Sn3SiO8 in R-3 / HSE06@PBE / calculated band gap: 2.53 eV
Ti₂VPtGe₄ in Pm, at a pressure of 4 GPa / PW91 / calculated band gap: 0.00 eV
ordered In₀.₅Ga₀.₅S, 2D sheet / HSE03 / calculated band gap: 3.01 eV
NbMo2 in P-3m1, +3.6% biaxial strain in the (0001) plane, other dimensions held / r²SCAN / calculated band gap: 0.00 eV
ordered Si₀.₅Sn₀.₅ in Cm, +2% (100) biaxial strain / optB88-vdW / calculated band gap: 0.00 eV
Au₂BiScO₄ in P3̄m1, +0.75% (0001) biaxial strain / AM05 / calculated band gap: 1.17 eV
Fe4CoPtNi4 in Pm, +4.5% biaxial strain in the (001) plane / GGA-PBE / calculated band gap: 0.00 eV
SnZrTe₄, 2D sheet / GGA-PBEsol / calculated band gap: 0.00 eV
CaPbTi₂O₆ in P4/mmm / LAK / calculated band gap: 2.45 eV
Hf₂SnSiO₈ in I4̄m2, +2% (001) biaxial strain / PBE0 / calculated band gap: 6.13 eV
SnSb₂O₆ in R3, +1.5% uniaxial deformation along [112̄0], cell otherwise fixed / HSE06@PBE / calculated band gap: 2.25 eV
InFeNP in Pmm2 / WC / calculated band gap: 0.00 eV
Ba₂CoNiSe₄ in P4mm / r²SCAN / calculated band gap: 0.00 eV
SiO2 in P42/mnm, on the lattice of GeO2 / PBE0 / calculated band gap: 5.08 eV [measured: unstrained SiO2 (amorphous): band gap 8.9 eV (approximate)]
CuMn₂BiSe₄ in Cm, uniaxially strained by -2% along [010] / GGA-PBEsol / calculated band gap: 0.19 eV
TaNbC2 in C2/m, R-3m order / revPBE / calculated band gap: 0.00 eV
In2GaAs3 in P3m1, on the lattice of In2GaSb3 / revPBE / calculated band gap: 0.00 eV
RbLaZr₂O₆ in Amm2, +2.4% (001) biaxial strain / GGA-PBE / calculated band gap: 3.13 eV
AgTe₂Se in I4/mmm, -4.5% uniaxial deformation along [001], cell otherwise fixed / WC / calculated band gap: 0.00 eV
bismuth scandate (BiScO₃) in R3c / GGA-PBEsol / calculated band gap: 3.07 eV
CdZnS2 in P3m1 / HSEsol / calculated band gap: 2.43 eV
LiSrGaP₂ in I4̄m2 / GW (G₀W₀@PBE) / calculated band gap: 1.23 eV
cubic CsPbF3 in Pm-3m / HSE06@PBE / calculated band gap: 3.70 eV
Cr₂SbTe in P6̄m2, -2.4% (0001) biaxial strain / HSE / calculated band gap: 0.00 eV